Calculated properties

hydrogenated amorphous Si network (H₁₂Si₁₀₈) in which 10% of the atoms are H, one Xe atom, at one cell's bottleneck, in a ring of 15 Si atoms, centred 1.26 Å from the nearest atom of the undisturbed glass, closest contact Xe to H 2.64 Å
functional: transition-state theory on r2SCAN+rVV10
remark: not checked against measurements; a learned potential made the glass; uncertain by an order of magnitude or more; a real film may be far more permeable
log10 of that cell's dilute-gas permeability in mol/(m s Pa) at 25 °C: -93.1
log10 of that cell's dilute-gas permeability in mol/(m s Pa) at 200 °C: -64.0
log10 of that cell's dilute-gas permeability in mol/(m s Pa) at 400 °C: -49.3

amorphous Y2O3, one triplet O2 molecule
functional: transition-state theory on r2SCAN+rVV10
remark: not checked against measurements; a learned potential made the glass; the search can miss sites where the gas takes an electron or reacts; for the intact gas, which may also react with the glass; may be too low, as a cell with no path isn't counted; uncertain by an order of magnitude or more; a real film may be far more permeable; in some cells the gas reacts beyond the saddle, or the gas is partly an ion, which semilocal DFT favours, or some of the gas's spin passes to the glass, or a lower path may be missing, or the top is approximate, as no saddle converged, or counted from a lower form of the glass, or one of the path's saddles is unconfirmed, so the barrier may be too low, or the barrier is only a lower bound for its path
median log10 gas permeability over 3 cells (mol·m⁻¹·s⁻¹·Pa⁻¹, dilute limit, 25 °C): -59.1
median log10 gas permeability over 3 cells (mol·m⁻¹·s⁻¹·Pa⁻¹, dilute limit, 200 °C): -43.2
median log10 gas permeability over 3 cells (mol·m⁻¹·s⁻¹·Pa⁻¹, dilute limit, 400 °C): -35.1

amorphous Ga2O3, one triplet O2 molecule
functional: transition-state theory on rev-vdW-DF2 on r2SCAN+rVV10 geometries
remark: not checked against measurements; a learned potential made the glass; the search can miss sites where the gas takes an electron or reacts; uncertain by an order of magnitude or more; a real film may be far more permeable; in some cells the gas only turns or shifts at the saddle, or the gas is partly an ion, which semilocal DFT favours, or some of the gas's spin passes to the glass, or the barrier is only a lower bound for its path, or a lower path may be missing
median log10 gas permeability over 5 cells (mol·m⁻¹·s⁻¹·Pa⁻¹, dilute limit, 25 °C): -72.1
median log10 gas permeability over 5 cells (mol·m⁻¹·s⁻¹·Pa⁻¹, dilute limit, 200 °C): -51.3
median log10 gas permeability over 5 cells (mol·m⁻¹·s⁻¹·Pa⁻¹, dilute limit, 400 °C): -40.7

hydrogenated amorphous SiCN with 21 atomic percent hydrogen (simulated as Si₄₆N₃₂C₂₆H₂₈), one H2O molecule, at one cell's bottleneck, in a ring of 8 Si, 4 C and 4 N atoms, centred 1.68 Å from the nearest atom of the undisturbed glass, closest contact H to N 1.52 Å
functional: transition-state theory on r2SCAN+rVV10
remark: not checked against measurements; the glass is a bond-switching model; for the intact gas, which may also react with the glass; uncertain by an order of magnitude or more; a real film may be far more permeable
log10 of that cell's dilute-gas permeability in mol/(m s Pa) at 200 °C: -22.9
log10 of that cell's dilute-gas permeability in mol/(m s Pa) at 400 °C: -20.7

Si₂₂C₂₂O₃₃H₆₆ model of organosilicate glass (SiCOH) with a methyl-to-silicon ratio of 1, one Kr atom, at the bottleneck of one simulation cell, centered 1.96 Å from the nearest atom of the unperturbed glass, shortest guest–host contact Kr···H 2.66 Å
functional: transition-state theory on r2SCAN+rVV10
remark: not checked against measurements; the glass is a bond-switching model; uncertain by an order of magnitude or more; a real film may be far more permeable
log10 of that cell's dilute-gas permeability in mol/(m s Pa) at 25 °C: -26.0
log10 of that cell's dilute-gas permeability in mol/(m s Pa) at 200 °C: -21.6
log10 of that cell's dilute-gas permeability in mol/(m s Pa) at 400 °C: -19.3

amorphous Al2SiO5, one Kr atom, at one cell's bottleneck, in a ring of 3 Al, 4 Si and 7 O atoms, centred 0.95 Å from the nearest atom of the undisturbed glass, closest contact Kr to Al 2.56 Å
functional: transition-state theory on r2SCAN+rVV10
remark: not checked against measurements; a learned potential made the glass; bonds of the glass change; uncertain by an order of magnitude or more; a real film may be far more permeable
log10 of that cell's dilute-gas permeability in mol/(m s Pa) at 25 °C: -70.8
log10 of that cell's dilute-gas permeability in mol/(m s Pa) at 200 °C: -50.0
log10 of that cell's dilute-gas permeability in mol/(m s Pa) at 400 °C: -39.4
log10 of that cell's dilute-gas permeability in mol/(m s Pa) at 900 °C: -28.7

amorphous ZrSiO4, one Ar atom
functional: transition-state theory on r2SCAN+rVV10
remark: not checked against measurements; a learned potential made the glass; uncertain by an order of magnitude or more; a real film may be far more permeable
median log10 gas permeability over 5 cells (mol·m⁻¹·s⁻¹·Pa⁻¹, dilute limit, 25 °C): -58.4
median log10 gas permeability over 5 cells (mol·m⁻¹·s⁻¹·Pa⁻¹, dilute limit, 200 °C): -42.1
median log10 gas permeability over 5 cells (mol·m⁻¹·s⁻¹·Pa⁻¹, dilute limit, 400 °C): -33.8
median log10 gas permeability over 5 cells (mol·m⁻¹·s⁻¹·Pa⁻¹, dilute limit, 900 °C): -25.5

GeSe₂ (amorphous), one NH3 molecule
functional: transition-state theory on PBE0-D3(BJ) on r2SCAN+rVV10 geometries
remark: not checked against measurements; a learned potential made the glass; may hold only below about 10^2 Pa; uncertain by an order of magnitude or more; a real film may be far more permeable; in some cells a lower path may be missing, or the top is approximate, as no saddle converged, or one of the path's saddles is unconfirmed, so the barrier may be too low
median log10 gas permeability over 5 cells (mol·m⁻¹·s⁻¹·Pa⁻¹, dilute limit, 25 °C): -19.8

borosilicate glass with a 4:15 molar ratio of boron to silicon (model composition Si₃₀B₈O₇₂), one CO2 molecule
functional: transition-state theory on rev-vdW-DF2 on r2SCAN+rVV10 geometries
remark: not checked against measurements; the glass is a bond-switching model; uncertain by an order of magnitude or more; a real film may be far more permeable
median log10 gas permeability over 5 cells (mol·m⁻¹·s⁻¹·Pa⁻¹, dilute limit, 200 °C): -25.5
median log10 gas permeability over 5 cells (mol·m⁻¹·s⁻¹·Pa⁻¹, dilute limit, 400 °C): -22.6
median log10 gas permeability over 5 cells (mol·m⁻¹·s⁻¹·Pa⁻¹, dilute limit, 900 °C): -19.6

amorphous TiSi2O6, one HCl molecule, at one cell's bottleneck, in a ring of 1 Ti, 7 Si and 8 O atoms, centred 1.75 Å from the nearest atom of the undisturbed glass, closest contact H to O 1.73 Å
functional: transition-state theory on r2SCAN+rVV10
remark: not checked against measurements; a learned potential made the glass; for the intact gas, which may also react with the glass; uncertain by an order of magnitude or more; a real film may be far more permeable
log10 of that cell's dilute-gas permeability in mol/(m s Pa) at 200 °C: -29.4
log10 of that cell's dilute-gas permeability in mol/(m s Pa) at 400 °C: -25.3
log10 of that cell's dilute-gas permeability in mol/(m s Pa) at 900 °C: -21.0

SnO₂ (amorphous), one He atom, at one cell's bottleneck, in a ring of 5 Sn and 5 O atoms, centred 1.44 Å from the nearest atom of the undisturbed glass, closest contact He to O 1.98 Å
functional: transition-state theory on r2SCAN+rVV10
remark: not checked against measurements; a learned potential made the glass; uncertain by an order of magnitude or more; a real film may be far more permeable
log10 of that cell's dilute-gas permeability in mol/(m s Pa) at 25 °C: -42.3
log10 of that cell's dilute-gas permeability in mol/(m s Pa) at 200 °C: -31.5
log10 of that cell's dilute-gas permeability in mol/(m s Pa) at 400 °C: -26.1

La₂Si₂O₇ (amorphous), one Ar atom
functional: transition-state theory on r2SCAN on r2SCAN+rVV10 geometries
remark: not checked against measurements; a learned potential made the glass; uncertain by an order of magnitude or more; a real film may be far more permeable; in some cells one of the path's saddles is unconfirmed, so the barrier may be too low, or what the saddle joins is unconfirmed, or the top is approximate, as no saddle converged
median log10 gas permeability over 5 cells (mol·m⁻¹·s⁻¹·Pa⁻¹, dilute limit, 25 °C): -65.9
median log10 gas permeability over 5 cells (mol·m⁻¹·s⁻¹·Pa⁻¹, dilute limit, 200 °C): -46.8
median log10 gas permeability over 5 cells (mol·m⁻¹·s⁻¹·Pa⁻¹, dilute limit, 400 °C): -37.1
median log10 gas permeability over 5 cells (mol·m⁻¹·s⁻¹·Pa⁻¹, dilute limit, 900 °C): -27.3

fluorosilicate glass (SiOF) with 7% F (modelled as Si36F8O68), one HCl molecule, at one cell's bottleneck, in a ring of 10 Si and 10 O atoms, centred 1.74 Å from the nearest atom of the undisturbed glass, closest contact H to O 1.82 Å
functional: transition-state theory on r2SCAN+rVV10
remark: not checked against measurements; the glass is a bond-switching model; may hold only below about 10^5 Pa; uncertain by an order of magnitude or more; a real film may be far more permeable
log10 of that cell's dilute-gas permeability in mol/(m s Pa) at 25 °C: -33.3

Y₂Si₂O₇ (amorphous), one H2O molecule, at one cell's bottleneck, in a ring of 3 Y, 3 Si and 6 O atoms, centred 1.67 Å from the nearest atom of the undisturbed glass, closest contact H to O 1.72 Å
functional: transition-state theory on r2SCAN+rVV10
remark: not checked against measurements; a learned potential made the glass; for the intact gas, which may also react with the glass; a lower path may be missing; uncertain by an order of magnitude or more; a real film may be far more permeable
log10 of that cell's dilute-gas permeability in mol/(m s Pa) at 200 °C: -30.2
log10 of that cell's dilute-gas permeability in mol/(m s Pa) at 400 °C: -26.0
log10 of that cell's dilute-gas permeability in mol/(m s Pa) at 900 °C: -21.6

GeSe (amorphous), one H2O molecule
functional: transition-state theory on r2SCAN on r2SCAN+rVV10 geometries
remark: not checked against measurements; a learned potential made the glass; may hold only below about 10^4 Pa; uncertain by an order of magnitude or more; a real film may be far more permeable; in some cells a lower path may be missing, or what the saddle joins is unconfirmed, or the barrier is only a lower bound for its path
median log10 gas permeability over 5 cells (mol·m⁻¹·s⁻¹·Pa⁻¹, dilute limit, 25 °C): -30.0

MgSiO₃ (amorphous), one Kr atom, at one cell's bottleneck, in a ring of 3 Mg, 3 Si and 6 O atoms, centred 1.19 Å from the nearest atom of the undisturbed glass, closest contact Kr to Mg 2.59 Å
functional: transition-state theory on r2SCAN+rVV10
remark: not checked against measurements; a learned potential made the glass; bonds of the glass change; a lower path may be missing; uncertain by an order of magnitude or more; a real film may be far more permeable
log10 of that cell's dilute-gas permeability in mol/(m s Pa) at 25 °C: -85.7
log10 of that cell's dilute-gas permeability in mol/(m s Pa) at 200 °C: -59.4
log10 of that cell's dilute-gas permeability in mol/(m s Pa) at 400 °C: -46.1
log10 of that cell's dilute-gas permeability in mol/(m s Pa) at 900 °C: -32.6